Relaxed structures from a DFT study of the etch step (*O)Si(OH)3 + H2O(g) + H2O(g) → *OH + H2O(g) + Si(OH)4(g) (H2O breaking the last Si-O back bond, with a second H2O as the proton's relay; once the site has reacted with 2 H2O) on amorphous SiO2 with 4.1 OH per nm²

They can include metastable forms, forms that only their symmetry keeps from distorting, and reference structures, such as a clean host or a free molecule. Many lattices were held, and may come from another functional. Learned potentials proposed many of the starting structures, and made any amorphous part.

A slab (14 H, 59 O and 28 Si atoms), relaxed in r2SCAN+rVV10 with the first 34 atoms held:
101
Lattice="12.0481 0 0 -0.1842 12.0409 0 0 0 27.5" pbc="T T F"
H 6.495 8.504 6
H 1.397 2.37 6.221
H 5.891 4.253 6.189
H 11.44 11.547 6.235
O 0.269 11.591 6.618
O 0.771 2.226 6.933
O 8.161 3.645 7.092
H 10.633 4.226 7.212
Si 6.606 3.958 7.436
Si 6.571 8.685 7.449
Si 0.771 0.764 7.654
O 7.192 10.182 7.743
H 2.94 4.14 7.884
Si 9.444 3.98 8.027
O 5.941 2.668 8.148
O 7.549 7.546 8.092
O 5.076 8.57 8.086
O 2.237 0.405 8.21
O 6.488 5.182 8.481
O 9.145 0.083 8.704
O 11.695 0.874 8.784
O 9.067 5.368 8.81
O 3.884 10.753 8.875
O 9.703 2.679 8.951
Si 7.654 6.183 8.968
Si 7.948 10.878 9
Si 3.326 0.06 9.347
Si 10.2 1.178 9.301
Si 4.285 9.267 9.312
O 8.806 9.659 9.647
O 2.968 8.441 9.835
O 6.863 11.426 10.101
O 5.329 9.28 10.562
O 2.308 11.819 10.685
Si 2.985 4.285 9.34
O 2.891 5.872 9.529
O 4.458 1.173 9.654
Si 5.348 2.524 9.659
O 4.378 3.768 9.976
O 1.806 3.532 10.159
O 7.333 6.446 10.528
Si 2.894 7.038 10.616
O 6.511 2.61 10.79
O 10.292 1.039 10.903
Si 9.185 9.486 11.216
O 11.676 3.19 11.451
O 1.53 6.979 11.459
O 4.244 6.991 11.524
O 10.651 10.043 11.517
O 9.002 3.159 11.747
Si 1.228 3.275 11.654
O 9.065 7.95 11.702
Si 7.07 11.483 11.714
Si 10.398 2.324 11.893
Si 5.033 8.372 11.902
Si 7.566 2.432 12.005
Si 7.717 7.064 11.964
Si 1.984 0.256 12.145
O 7.915 0.855 12.086
O 8.125 10.325 12.103
O 1.894 1.894 12.239
H 10.772 6.74 12.338
O 0.324 11.733 12.433
O 11.313 5.945 12.452
O 6.47 7.959 12.517
O 1.484 4.585 12.62
Si 0.869 6.108 12.653
O 5.815 11.31 12.717
O 4.011 9.175 12.848
Si 11.313 10.616 12.878
O 8.073 5.957 13.065
O 2.761 11.566 13.228
O 10.685 1.861 13.402
O 7.046 2.829 13.482
O -0.077 9.312 13.566
H 10.443 4.586 13.937
Si 3.35 10.208 13.906
O 10.226 11.317 13.87
O 1.175 6.969 14.003
H 7.9 10.295 14.373
Si 5.894 11.316 14.381
Si 10.201 0.773 14.501
Si 8.797 5.88 14.524
O 9.773 4.593 14.633
Si 0.894 8.474 14.554
O 9.53 7.322 14.7
O 2.232 9.369 14.722
O 6.138 0.796 14.906
O 8.677 1.125 14.866
Si 7.27 1.954 14.862
O 7.103 10.385 14.907
O 4.509 10.677 14.92
H 10.225 7.444 15.361
O 7.692 5.582 15.693
O 11.155 0.803 15.809
H 7.061 6.275 15.9
H 7.3 3.856 16.041
O 0.153 8.236 15.984
O 7.129 2.902 16.14
H 11.055 1.544 16.411
H 0.077 8.997 16.567

A slab (20 H, 64 O and 29 Si atoms), relaxed in r2SCAN+rVV10 with the first 34 atoms held:
113
Lattice="12.0481 0 0 -0.1842 12.0409 0 0 0 30" pbc="T T F"
H 6.495 8.504 6
H 1.397 2.37 6.221
H 5.891 4.253 6.189
H 11.44 11.547 6.235
O 0.269 11.591 6.618
O 0.771 2.226 6.933
O 8.161 3.645 7.092
H 10.633 4.226 7.212
Si 6.606 3.958 7.436
Si 6.571 8.685 7.449
Si 0.771 0.764 7.654
O 7.192 10.182 7.744
H 2.94 4.14 7.884
Si 9.444 3.98 8.027
O 5.941 2.668 8.148
O 7.549 7.546 8.092
O 5.076 8.57 8.086
O 2.237 0.405 8.21
O 6.488 5.182 8.481
O 9.145 0.083 8.704
O 11.695 0.874 8.784
O 9.067 5.368 8.81
O 3.884 10.753 8.875
O 9.703 2.679 8.951
Si 7.654 6.183 8.968
Si 7.948 10.878 9.001
Si 3.326 0.06 9.346
Si 10.2 1.178 9.301
Si 4.285 9.267 9.312
O 8.806 9.659 9.647
O 2.968 8.441 9.835
O 6.863 11.426 10.101
O 5.329 9.28 10.562
O 2.308 11.819 10.685
Si 2.974 4.29 9.336
O 2.883 5.877 9.519
O 4.454 1.176 9.651
Si 5.334 2.53 9.65
O 4.365 3.772 9.972
O 1.793 3.534 10.15
O 7.369 6.445 10.536
Si 2.891 7.037 10.613
O 6.503 2.628 10.765
O 10.275 1.034 10.908
Si 9.185 9.506 11.22
O 11.654 3.186 11.41
O 1.521 6.98 11.444
O 4.245 6.982 11.513
Si 1.203 3.281 11.64
O 10.65 10.042 11.583
O 8.977 3.176 11.734
O 9.079 7.969 11.728
Si 7.056 11.491 11.721
Si 10.373 2.341 11.867
Si 5.044 8.357 11.897
Si 7.532 2.456 11.994
Si 7.742 7.049 11.983
Si 1.985 0.256 12.145
O 7.872 0.879 12.094
O 8.125 10.348 12.089
O 1.847 1.891 12.227
H 10.738 6.725 12.189
O 11.28 5.95 12.39
O 6.476 7.924 12.517
O 0.358 11.675 12.495
O 1.445 4.588 12.607
Si 0.825 6.112 12.624
O 5.812 11.284 12.73
O 4.036 9.171 12.841
Si 11.281 10.636 12.957
O 8.177 5.943 13.059
O 2.814 11.605 13.193
O 10.619 1.952 13.413
O 6.991 2.908 13.445
O 11.786 9.316 13.769
H 9.405 8.714 13.865
Si 3.343 10.219 13.863
O 10.2 11.428 13.878
H 9.826 3.858 13.977
O 1.125 6.976 13.969
Si 5.822 11.388 14.394
Si 10.097 0.864 14.51
O 8.764 8.964 14.535
Si 8.605 5.647 14.604
Si 0.864 8.46 14.595
O 2.179 9.391 14.595
H 7.747 10.097 14.594
O 9.404 4.245 14.75
O 5.992 0.898 14.812
O 8.569 1.219 14.845
Si 7.148 2.031 14.838
O 4.456 10.693 14.919
O 7.046 10.621 15.074
O 9.566 6.79 15.229
O 7.262 5.527 15.525
O 11 0.897 15.854
H 7.003 3.901 16.048
H 7.024 6.329 16.024
Si 9.044 8.159 16.021
O 6.95 2.93 16.139
O 0.398 8.175 16.116
H 10.1 10.105 16.124
H 6.972 8.902 16.157
H 11.17 5.225 16.337
H 11.679 8.7 16.447
H 10.782 1.553 16.521
O 7.49 8.188 16.567
O 10.115 9.29 16.645
H 0.006 6.436 16.682
O 11.52 5.723 17.09
H 10.295 6.554 17.492
O 9.458 7.142 17.605
H 9.528 7.67 18.409

A slab (20 H, 64 O and 29 Si atoms), relaxed in r2SCAN+rVV10 with the first 34 atoms held:
113
Lattice="12.0481 0 0 -0.1842 12.0409 0 0 0 30" pbc="T T F"
H 6.495 8.504 6
H 1.397 2.37 6.221
H 5.891 4.253 6.189
H 11.44 11.547 6.235
O 0.269 11.591 6.618
O 0.771 2.226 6.933
O 8.161 3.645 7.092
H 10.633 4.226 7.212
Si 6.606 3.958 7.436
Si 6.571 8.685 7.449
Si 0.771 0.764 7.654
O 7.192 10.182 7.744
H 2.94 4.14 7.884
Si 9.444 3.98 8.027
O 5.941 2.668 8.148
O 7.549 7.546 8.092
O 5.076 8.57 8.086
O 2.237 0.405 8.21
O 6.488 5.182 8.481
O 9.145 0.083 8.704
O 11.695 0.874 8.784
O 9.067 5.368 8.81
O 3.884 10.753 8.875
O 9.703 2.679 8.951
Si 7.654 6.183 8.968
Si 7.948 10.878 9.001
Si 3.326 0.06 9.346
Si 10.2 1.178 9.301
Si 4.285 9.267 9.312
O 8.806 9.659 9.647
O 2.968 8.441 9.835
O 6.863 11.426 10.101
O 5.329 9.28 10.562
O 2.308 11.819 10.685
Si 2.966 4.288 9.34
O 2.857 5.873 9.539
Si 5.331 2.53 9.647
O 4.451 1.177 9.65
O 4.363 3.774 9.97
O 1.791 3.523 10.152
O 7.336 6.459 10.524
Si 2.895 7.04 10.624
O 6.504 2.619 10.756
O 10.28 1.044 10.91
Si 9.188 9.495 11.222
O 11.654 3.199 11.431
O 1.558 7.005 11.504
O 4.269 6.976 11.5
Si 1.205 3.284 11.647
O 10.655 10.043 11.55
O 8.973 3.172 11.728
O 9.068 7.96 11.728
Si 7.07 11.483 11.72
Si 10.373 2.348 11.878
Si 5.045 8.36 11.891
Si 7.533 2.452 11.984
Si 7.73 7.059 11.961
Si 1.977 0.256 12.144
O 7.876 0.874 12.101
O 8.126 10.332 12.098
O 1.848 1.892 12.233
O 11.298 5.945 12.365
H 10.742 6.736 12.371
O 6.475 7.939 12.533
O 0.348 11.682 12.493
O 1.461 4.594 12.609
Si 0.832 6.117 12.653
O 5.817 11.277 12.722
O 4.025 9.168 12.824
Si 11.272 10.624 12.934
O 8.097 5.925 13.029
O 2.814 11.609 13.194
O 10.636 1.933 13.418
O 6.959 2.904 13.422
O 11.815 9.322 13.726
O 10.17 11.408 13.842
Si 3.345 10.218 13.851
O 1.085 6.97 14.02
H 10.145 3.943 14.277
Si 5.829 11.398 14.375
Si 10.075 0.835 14.478
Si 8.673 5.617 14.513
Si 0.857 8.48 14.594
O 2.192 9.391 14.591
O 9.304 4.14 14.701
O 5.992 0.902 14.81
O 8.568 1.241 14.847
Si 7.142 2.046 14.818
O 9.775 6.746 14.893
H 7.671 9.965 14.921
O 4.485 10.667 14.896
O 7.115 10.753 15.073
H 6.607 6.044 15.299
H 9.347 8.243 15.327
O 7.414 5.597 15.565
O 8.998 9.11 15.655
O 10.976 0.84 15.845
H 10.264 6.516 15.763
O 6.902 2.947 16.115
H 7.115 3.894 16.066
O 0.387 8.293 16.128
H 10.715 1.471 16.525
H 0.006 9.104 16.545
H 11.067 11.209 16.625
H 7.752 11.068 16.793
H 11.718 6.829 16.941
O 10.991 10.324 17.032
O 10.934 6.281 17.14
Si 9.461 9.735 17.086
O 8.406 10.887 17.492
H 10.42 6.856 17.733
O 9.565 8.559 18.231
H 8.811 8.494 18.823

A slab (20 H, 64 O and 29 Si atoms), relaxed in r2SCAN+rVV10 with the first 34 atoms held:
113
Lattice="12.0481 0 0 -0.1842 12.0409 0 0 0 30" pbc="T T F"
H 6.495 8.504 6
H 1.397 2.37 6.221
H 5.891 4.253 6.189
H 11.44 11.547 6.235
O 0.269 11.591 6.618
O 0.771 2.226 6.933
O 8.161 3.645 7.092
H 10.633 4.226 7.212
Si 6.606 3.958 7.436
Si 6.571 8.685 7.449
Si 0.771 0.764 7.654
O 7.192 10.182 7.744
H 2.94 4.14 7.884
Si 9.444 3.98 8.027
O 5.941 2.668 8.148
O 7.549 7.546 8.092
O 5.076 8.57 8.086
O 2.237 0.405 8.21
O 6.488 5.182 8.481
O 9.145 0.083 8.704
O 11.695 0.874 8.784
O 9.067 5.368 8.81
O 3.884 10.753 8.875
O 9.703 2.679 8.951
Si 7.654 6.183 8.968
Si 7.948 10.878 9.001
Si 3.326 0.06 9.346
Si 10.2 1.178 9.301
Si 4.285 9.267 9.312
O 8.806 9.659 9.647
O 2.968 8.441 9.835
O 6.863 11.426 10.101
O 5.329 9.28 10.562
O 2.308 11.819 10.685
Si 2.965 4.289 9.345
O 2.845 5.873 9.552
O 4.454 1.179 9.654
Si 5.337 2.533 9.656
O 4.366 3.779 9.968
O 1.796 3.525 10.172
O 7.313 6.464 10.515
Si 2.889 7.045 10.632
O 6.489 2.632 10.798
O 10.298 1.049 10.906
Si 9.203 9.477 11.211
O 11.66 3.214 11.468
O 1.548 7.003 11.519
O 4.254 6.987 11.515
O 10.688 9.996 11.5
O 8.988 3.168 11.738
Si 1.214 3.281 11.668
O 9.067 7.938 11.702
Si 7.088 11.466 11.721
Si 10.386 2.336 11.897
Si 7.703 7.073 11.948
Si 5.034 8.373 11.899
Si 7.557 2.434 11.994
O 7.9 0.86 12.067
O 8.164 10.332 12.093
Si 1.997 0.25 12.15
O 1.856 1.886 12.247
H 10.802 6.76 12.291
O 11.321 5.966 12.492
O 6.471 7.972 12.519
O 0.377 11.648 12.457
O 1.481 4.588 12.639
Si 0.884 6.119 12.704
O 4.01 9.184 12.826
O 5.865 11.269 12.764
Si 11.336 10.552 12.879
O 8.033 5.917 13.01
O 2.826 11.612 13.216
O 10.649 1.878 13.413
O 7.06 2.812 13.493
O 11.899 9.228 13.612
O 10.258 11.31 13.822
H 10.435 4.872 13.852
Si 3.344 10.217 13.88
O 1.163 6.948 14.078
Si 5.881 11.291 14.424
Si 10.223 0.737 14.484
Si 8.636 5.902 14.514
O 9.796 4.758 14.579
Si 0.88 8.471 14.624
O 2.204 9.394 14.646
O 8.66 0.997 14.823
Si 7.298 1.89 14.832
O 6.121 0.787 14.919
O 9.194 7.385 14.858
O 4.494 10.644 14.923
O 7.022 10.335 15.054
H 7.959 10.576 15.118
O 7.518 5.466 15.622
O 11.129 0.796 15.812
H 10.125 3.716 16.047
H 7.22 3.812 15.993
O 7.325 2.845 16.131
O 0.332 8.476 16.13
O 9.5 9.733 16.111
H 10.433 9.975 16.11
H 7.191 6.201 16.172
Si 9.117 8.17 16.307
H 10.933 1.562 16.384
H 7.003 8.754 16.417
H 11.748 7.855 16.535
H 9.077 2.901 16.793
O 7.565 8.063 16.807
O 10.017 3.168 16.851
O 10.151 7.469 17.326
H 9.95 6.615 17.808
H 9.848 4.433 18.032
O 9.618 5.24 18.55
H 9.989 5.122 19.428

A slab (20 H, 64 O and 29 Si atoms), relaxed in r2SCAN+rVV10 with the first 34 atoms held:
113
Lattice="12.0481 0 0 -0.1842 12.0409 0 0 0 30" pbc="T T F"
H 6.495 8.504 6
H 1.397 2.37 6.221
H 5.891 4.253 6.189
H 11.44 11.547 6.235
O 0.269 11.591 6.618
O 0.771 2.226 6.933
O 8.161 3.645 7.092
H 10.633 4.226 7.212
Si 6.606 3.958 7.436
Si 6.571 8.685 7.449
Si 0.771 0.764 7.654
O 7.192 10.182 7.744
H 2.94 4.14 7.884
Si 9.444 3.98 8.027
O 5.941 2.668 8.148
O 7.549 7.546 8.092
O 5.076 8.57 8.086
O 2.237 0.405 8.21
O 6.488 5.182 8.481
O 9.145 0.083 8.704
O 11.695 0.874 8.784
O 9.067 5.368 8.81
O 3.884 10.753 8.875
O 9.703 2.679 8.951
Si 7.654 6.183 8.968
Si 7.948 10.878 9.001
Si 3.326 0.06 9.346
Si 10.2 1.178 9.301
Si 4.285 9.267 9.312
O 8.806 9.659 9.647
O 2.968 8.441 9.835
O 6.863 11.426 10.101
O 5.329 9.28 10.562
O 2.308 11.819 10.685
Si 2.968 4.286 9.346
O 2.843 5.871 9.553
O 4.453 1.179 9.652
Si 5.34 2.531 9.659
O 4.369 3.778 9.968
O 1.799 3.524 10.175
O 7.306 6.466 10.512
Si 2.898 7.044 10.631
O 6.487 2.624 10.806
O 10.297 1.044 10.905
Si 9.201 9.476 11.211
O 11.656 3.208 11.459
O 1.564 7.008 11.529
O 4.266 6.984 11.508
O 10.684 9.994 11.506
O 8.985 3.164 11.732
Si 1.208 3.275 11.667
O 9.069 7.933 11.694
Si 7.086 11.464 11.722
Si 10.381 2.332 11.894
Si 7.703 7.073 11.943
Si 5.038 8.372 11.898
Si 7.557 2.427 12.005
O 7.905 0.853 12.071
O 8.154 10.322 12.092
Si 1.989 0.245 12.15
O 1.854 1.883 12.25
H 10.799 6.772 12.217
O 11.314 5.975 12.42
O 6.475 7.973 12.52
O 0.361 11.657 12.453
O 1.46 4.585 12.642
Si 0.871 6.12 12.688
O 4.01 9.176 12.826
O 5.858 11.271 12.76
Si 11.322 10.562 12.885
O 8.035 5.913 12.998
O 2.806 11.593 13.219
O 10.649 1.883 13.41
O 7.073 2.807 13.504
O 11.896 9.245 13.625
H 10.426 4.924 13.704
O 10.232 11.313 13.819
Si 3.341 10.204 13.883
O 1.113 6.934 14.078
Si 5.881 11.296 14.422
Si 10.225 0.744 14.486
O 9.857 4.775 14.488
Si 8.674 5.902 14.486
Si 0.866 8.466 14.627
O 2.209 9.363 14.648
O 8.67 1.01 14.843
O 9.232 7.388 14.821
O 6.133 0.784 14.924
Si 7.304 1.902 14.864
O 4.494 10.641 14.919
O 7.029 10.335 15.038
H 7.956 10.606 15.113
O 7.583 5.473 15.621
H 10.8 3.938 15.704
O 11.176 0.795 15.781
H 7.256 3.823 15.982
O 7.266 2.86 16.147
H 7.215 6.235 16.109
O 0.322 8.462 16.135
O 9.528 9.71 16.133
H 11.256 1.676 16.195
H 10.463 9.943 16.163
Si 9.125 8.15 16.282
H 7.015 8.762 16.352
O 11.256 3.501 16.46
H 0.109 3.842 16.453
H 11.748 7.831 16.54
O 7.555 8.05 16.733
O 10.112 7.401 17.317
H 10.206 4.334 17.696
H 9.89 6.492 17.666
H 8.733 4.576 18.079
O 9.614 4.954 18.167

A slab (20 H, 64 O and 29 Si atoms), relaxed in r2SCAN+rVV10 with the first 34 atoms held:
113
Lattice="12.0481 0 0 -0.1842 12.0409 0 0 0 30" pbc="T T F"
H 6.495 8.504 6
H 1.397 2.37 6.221
H 5.891 4.253 6.189
H 11.44 11.547 6.235
O 0.269 11.591 6.618
O 0.771 2.226 6.933
O 8.161 3.645 7.092
H 10.633 4.226 7.212
Si 6.606 3.958 7.436
Si 6.571 8.685 7.449
Si 0.771 0.764 7.654
O 7.192 10.182 7.744
H 2.94 4.14 7.884
Si 9.444 3.98 8.027
O 5.941 2.668 8.148
O 7.549 7.546 8.092
O 5.076 8.57 8.086
O 2.237 0.405 8.21
O 6.488 5.182 8.481
O 9.145 0.083 8.704
O 11.695 0.874 8.784
O 9.067 5.368 8.81
O 3.884 10.753 8.875
O 9.703 2.679 8.951
Si 7.654 6.183 8.968
Si 7.948 10.878 9.001
Si 3.326 0.06 9.346
Si 10.2 1.178 9.301
Si 4.285 9.267 9.312
O 8.806 9.659 9.647
O 2.968 8.441 9.835
O 6.863 11.426 10.101
O 5.329 9.28 10.562
O 2.308 11.819 10.685
Si 2.968 4.286 9.345
O 2.844 5.87 9.552
O 4.453 1.179 9.653
Si 5.34 2.531 9.659
O 4.369 3.778 9.969
O 1.799 3.525 10.177
O 7.305 6.465 10.512
Si 2.898 7.044 10.63
O 6.485 2.624 10.809
O 10.297 1.044 10.905
Si 9.202 9.475 11.21
O 11.654 3.211 11.46
O 1.564 7.009 11.527
O 4.265 6.983 11.509
O 10.686 9.989 11.507
O 8.983 3.165 11.732
Si 1.207 3.275 11.667
O 9.069 7.932 11.693
Si 7.087 11.464 11.722
Si 10.38 2.332 11.893
Si 7.702 7.073 11.943
Si 5.038 8.372 11.897
Si 7.555 2.427 12.008
O 7.905 0.854 12.071
O 8.157 10.323 12.091
Si 1.989 0.244 12.151
H 10.8 6.775 12.213
O 1.85 1.882 12.253
O 11.315 5.979 12.419
O 6.475 7.973 12.52
O 0.364 11.652 12.455
O 1.46 4.585 12.644
Si 0.872 6.121 12.687
O 4.009 9.175 12.826
O 5.862 11.267 12.763
Si 11.323 10.557 12.886
O 8.033 5.913 12.999
O 2.809 11.594 13.219
O 10.647 1.883 13.409
O 7.075 2.804 13.508
O 11.895 9.241 13.629
H 10.421 4.914 13.686
O 10.233 11.311 13.819
Si 3.342 10.204 13.883
O 1.119 6.933 14.077
Si 5.884 11.291 14.424
Si 10.226 0.743 14.485
O 9.859 4.768 14.475
Si 8.677 5.896 14.485
Si 0.869 8.464 14.629
O 2.21 9.364 14.648
O 8.672 1.006 14.844
O 9.236 7.38 14.825
O 6.135 0.778 14.928
Si 7.306 1.897 14.868
O 4.495 10.638 14.919
O 7.029 10.328 15.044
H 7.958 10.592 15.111
O 7.594 5.461 15.623
H 10.817 3.944 15.686
O 11.183 0.798 15.775
H 7.267 3.816 15.991
H 7.226 6.218 16.117
O 0.332 8.454 16.139
O 9.532 9.702 16.135
H 11.277 1.682 16.178
O 7.266 2.852 16.152
H 10.467 9.937 16.16
Si 9.133 8.141 16.286
O 11.283 3.512 16.438
H 0.136 3.854 16.418
H 7.02 8.747 16.371
H 11.749 7.83 16.543
O 7.567 8.038 16.75
O 10.129 7.394 17.314
H 10.26 4.337 17.688
H 9.921 6.485 17.671
H 8.81 4.564 18.171
O 9.69 4.954 18.19

A slab (20 H, 64 O and 29 Si atoms), relaxed in r2SCAN+rVV10 with the first 34 atoms held:
113
Lattice="12.0481 0 0 -0.1842 12.0409 0 0 0 30" pbc="T T F"
H 6.495 8.504 6
H 1.397 2.37 6.221
H 5.891 4.253 6.189
H 11.44 11.547 6.235
O 0.269 11.591 6.618
O 0.771 2.226 6.933
O 8.161 3.645 7.092
H 10.633 4.226 7.212
Si 6.606 3.958 7.436
Si 6.571 8.685 7.449
Si 0.771 0.764 7.654
O 7.192 10.182 7.744
H 2.94 4.14 7.884
Si 9.444 3.98 8.027
O 5.941 2.668 8.148
O 7.549 7.546 8.092
O 5.076 8.57 8.086
O 2.237 0.405 8.21
O 6.488 5.182 8.481
O 9.145 0.083 8.704
O 11.695 0.874 8.784
O 9.067 5.368 8.81
O 3.884 10.753 8.875
O 9.703 2.679 8.951
Si 7.654 6.183 8.968
Si 7.948 10.878 9.001
Si 3.326 0.06 9.346
Si 10.2 1.178 9.301
Si 4.285 9.267 9.312
O 8.806 9.659 9.647
O 2.968 8.441 9.835
O 6.863 11.426 10.101
O 5.329 9.28 10.562
O 2.308 11.819 10.685
Si 2.965 4.288 9.345
O 2.844 5.873 9.552
O 4.454 1.179 9.654
Si 5.336 2.533 9.656
O 4.366 3.779 9.968
O 1.796 3.525 10.172
O 7.313 6.463 10.516
Si 2.888 7.045 10.632
O 6.489 2.632 10.798
O 10.298 1.049 10.906
Si 9.204 9.477 11.211
O 11.66 3.214 11.468
O 1.548 7.003 11.52
O 4.254 6.987 11.515
O 10.688 9.996 11.5
O 8.988 3.168 11.739
Si 1.214 3.281 11.669
O 9.067 7.938 11.702
Si 7.088 11.466 11.721
Si 10.386 2.336 11.897
Si 7.703 7.073 11.948
Si 5.034 8.373 11.898
Si 7.556 2.434 11.994
O 7.9 0.86 12.067
O 8.164 10.332 12.093
Si 1.997 0.25 12.15
O 1.856 1.886 12.247
H 10.801 6.76 12.29
O 11.32 5.966 12.491
O 6.471 7.972 12.519
O 0.377 11.648 12.456
O 1.481 4.588 12.639
Si 0.884 6.119 12.704
O 4.01 9.184 12.826
O 5.865 11.269 12.763
Si 11.336 10.553 12.878
O 8.034 5.918 13.011
O 2.825 11.611 13.216
O 10.648 1.878 13.413
O 7.06 2.812 13.492
O 11.899 9.229 13.613
O 10.256 11.311 13.82
H 10.435 4.87 13.851
Si 3.343 10.216 13.881
O 1.161 6.948 14.078
Si 5.881 11.291 14.423
Si 10.222 0.737 14.484
Si 8.637 5.901 14.514
O 9.795 4.755 14.578
Si 0.879 8.471 14.625
O 2.204 9.392 14.647
O 8.659 0.998 14.823
Si 7.297 1.89 14.831
O 6.121 0.787 14.918
O 9.198 7.382 14.861
O 4.494 10.643 14.923
O 7.022 10.335 15.053
H 7.958 10.577 15.118
O 7.518 5.465 15.622
O 11.128 0.794 15.812
H 10.126 3.713 16.047
H 7.221 3.813 15.994
O 7.323 2.845 16.131
O 0.331 8.476 16.13
O 9.499 9.734 16.108
H 10.433 9.975 16.108
H 7.192 6.2 16.172
Si 9.117 8.171 16.307
H 10.933 1.56 16.385
H 7.002 8.756 16.41
H 11.748 7.855 16.538
H 9.076 2.899 16.79
O 7.563 8.066 16.803
O 10.016 3.166 16.851
O 10.147 7.473 17.332
H 9.943 6.618 17.808
H 9.835 4.432 18.028
O 9.593 5.239 18.539
H 9.936 5.119 19.428

A slab (20 H, 64 O and 29 Si atoms), relaxed in r2SCAN+rVV10 with the first 34 atoms held:
113
Lattice="12.0481 0 0 -0.1842 12.0409 0 0 0 30" pbc="T T F"
H 6.495 8.504 6
H 1.397 2.37 6.221
H 5.891 4.253 6.189
H 11.44 11.547 6.235
O 0.269 11.591 6.618
O 0.771 2.226 6.933
O 8.161 3.645 7.092
H 10.633 4.226 7.212
Si 6.606 3.958 7.436
Si 6.571 8.685 7.449
Si 0.771 0.764 7.654
O 7.192 10.182 7.744
H 2.94 4.14 7.884
Si 9.444 3.98 8.027
O 5.941 2.668 8.148
O 7.549 7.546 8.092
O 5.076 8.57 8.086
O 2.237 0.405 8.21
O 6.488 5.182 8.481
O 9.145 0.083 8.704
O 11.695 0.874 8.784
O 9.067 5.368 8.81
O 3.884 10.753 8.875
O 9.703 2.679 8.951
Si 7.654 6.183 8.968
Si 7.948 10.878 9.001
Si 3.326 0.06 9.346
Si 10.2 1.178 9.301
Si 4.285 9.267 9.312
O 8.806 9.659 9.647
O 2.968 8.441 9.835
O 6.863 11.426 10.101
O 5.329 9.28 10.562
O 2.308 11.819 10.685
Si 2.968 4.287 9.345
O 2.846 5.872 9.552
O 4.453 1.179 9.653
Si 5.34 2.531 9.659
O 4.369 3.777 9.969
O 1.799 3.526 10.174
O 7.307 6.467 10.512
Si 2.895 7.044 10.631
O 6.488 2.624 10.805
O 10.296 1.042 10.905
Si 9.201 9.478 11.211
O 11.655 3.207 11.455
O 1.56 7.007 11.525
O 4.263 6.985 11.511
O 10.684 9.997 11.505
O 8.986 3.165 11.734
Si 1.208 3.276 11.665
O 9.069 7.935 11.696
Si 7.086 11.465 11.722
Si 10.382 2.331 11.892
Si 7.704 7.073 11.943
Si 5.037 8.372 11.898
Si 7.556 2.428 12.005
O 7.904 0.854 12.072
O 8.154 10.323 12.092
Si 1.989 0.247 12.15
O 1.855 1.885 12.248
H 10.79 6.772 12.226
O 11.307 5.974 12.419
O 6.474 7.971 12.521
O 0.36 11.661 12.452
O 1.456 4.586 12.641
Si 0.863 6.121 12.685
O 4.01 9.178 12.826
O 5.857 11.271 12.759
Si 11.321 10.566 12.884
O 8.04 5.912 12.996
O 2.805 11.594 13.22
O 10.65 1.887 13.41
O 7.072 2.81 13.503
O 11.895 9.25 13.626
H 10.385 4.847 13.707
O 10.23 11.318 13.816
Si 3.34 10.205 13.884
O 1.109 6.937 14.074
Si 5.88 11.297 14.42
Si 10.225 0.748 14.487
O 9.823 4.734 14.498
Si 8.667 5.889 14.489
Si 0.864 8.467 14.624
O 2.208 9.364 14.648
O 8.672 1.017 14.846
O 9.252 7.362 14.831
O 6.134 0.785 14.921
Si 7.304 1.905 14.864
O 4.493 10.643 14.919
O 7.029 10.336 15.036
H 7.957 10.603 15.105
O 7.559 5.481 15.614
H 10.795 3.924 15.718
O 11.179 0.795 15.78
H 7.236 3.826 15.982
O 7.261 2.863 16.147
H 7.2 6.25 16.098
O 0.319 8.462 16.133
O 9.533 9.701 16.119
H 11.259 1.675 16.197
H 10.469 9.931 16.155
Si 9.126 8.144 16.281
H 7.021 8.775 16.32
H 0.117 3.834 16.445
O 11.263 3.495 16.469
H 11.754 7.825 16.539
O 7.549 8.055 16.708
O 10.099 7.405 17.338
H 10.209 4.33 17.702
H 9.874 6.495 17.677
H 8.724 4.542 18.047
O 9.595 4.938 18.158
